Computed values

1. Ca3Al2P4 (C2/c), Se substituting for P (6-fold site), 1 in 16: GGA-PBEsol energy of substitution 0.07 eV
2. K2TiSnO6 (P4mm), Pb substituting for Sn, 1 in 4: GGA-PBEsol energy of substitution 2.54 eV
3. rhombohedral barium bismuthate (R-3), Ga_Bi defect (site 1 of 2), 1 in 6: SG4 (remark: doubtful: it includes the strain energy of another functional's geometry) energy of substitution -1.09 eV
4. hexagonal Nb4NiInC2 (P-6m2), Pt_Ni defect, 1 in 4: GGA-PBEsol energy of substitution -1.01 eV
5. tetragonal CuAuSn (I4/mmm), Pd_Cu defect, 1 in 10: r2SCAN+SOC (remark: doubtful: it includes the strain energy of another functional's geometry) energy of substitution -0.67 eV
6. monoclinic Ag2HgGeSTe3 (Cm), P_S defect, 1 in 4: optPBE-vdW (remark: doubtful: it includes the strain energy of another functional's geometry) energy of substitution 1.18 eV
7. Zr2PdNi3Al2 (P3m1), Ga substituting for Al (next to 3 Ni and 3 Pd), 1 in 8: r²SCAN energy of substitution 0.19 eV
8. rhombohedral CaPd2NiGa4 (R-3m), Cu_Pd defect, 1 in 8: r²SCAN (remark: doubtful) energy of substitution 0.96 eV
9. cubic IrSn2 (Fm-3m), In_Sn defect, 1 in 16: HSE energy of substitution 0.14 eV
10. 2H-tantalum(IV) sulfide, Pb_Ta defect, 1 in 8: rVV10 energy of substitution 4.85 eV
11. tetragonal Li2HgSnTe4 (I-42m), Cd_Hg defect, 1 in 4: GGA-PBEsol energy of substitution -0.48 eV
12. TiNi4Al5 (P4/mmm), Zn substituting for Ni (site 2 of 2), 1 in 16: GGA-PBEsol energy of substitution 1.45 eV
13. TiCu3Zn4 (P4/mmm), Au substituting for Cu (site 2 of 3), 1 in 12: GGA-PBEsol energy of substitution -0.44 eV
14. Zr5AlSn3 (P63/mcm), Pb substituting for Al, 1 in 4: SG4 energy of substitution 0.75 eV
15. C15 TiCo2 (Fd-3m), Hf_Co defect, 1 in 16: optB86b-vdW (remark: doubtful: it includes the strain energy of another functional's geometry) energy of substitution 1.11 eV
16. monoclinic MoPt4Ni3 (C2/m), Cu_Ni defect (next to 4 Mo and 8 Pt), 1 in 12: SevenNet-l3i5 (machine-learned potential) energy of substitution 0.66 eV
17. tetragonal FePdNi2N (P4/mmm), C_N defect, 1 in 6: SevenNet-0 (machine-learned potential) energy of substitution -0.16 eV
18. Sn2Ge5 (P-1), P substituting for Ge (site 2 of 5), 1 in 20: PET-OMat-S (machine-learned potential) energy of substitution 0.37 eV
19. kesterite CZTSe, As_Sn defect, 1 in 5: MS1 (remark: doubtful: it includes the strain energy of another functional's geometry) energy of substitution 1.36 eV
20. L10 CoPt (P4/mmm), Mn substituting for Pt, 1 in 16: GGA-PBEsol energy of substitution 0.34 eV
21. delafossite cuprous aluminate (R-3m), Rh_Al defect, 1 in 7: AM05 (remark: doubtful: it includes the strain energy of another functional's geometry) energy of substitution 5.61 eV
22. rhombohedral Y2Rh3Au (R-3m), Cd_Au defect, 1 in 4: MACE-MPA-0 (machine-learned potential) energy of substitution 0.80 eV
23. orthorhombic Hf3ZrCo2 (Pmc2_1), Au_Co defect (next to 5 Hf and 2 Zr), 1 in 8: HSE (remark: doubtful: it includes the strain energy of another functional's geometry) energy of substitution -0.71 eV
24. hexagonal Bi2Si3O9 (P6_3/m), Hg_Bi defect, 1 in 4: MACE-MPA-0 (machine-learned potential) energy of substitution 4.33 eV